According to HSE06, Co5RuNi6Cu3 (P31m, No. 157) (remark: doubtful) has a volume of 12.0 Å³ per atom.
At the r2SCAN level, Na2MgSnSe4 (I-4, No. 82) shows a volume of 29.4 Å³ per atom.
According to HSE06, Cs2SrSn2Se4 (C2/m, No. 12) has a volume of 35.9 Å³ per atom.
According to r²SCAN-L, Cd4SeSPo2 (I-4, No. 82) has a volume of 32.6 Å³ per atom.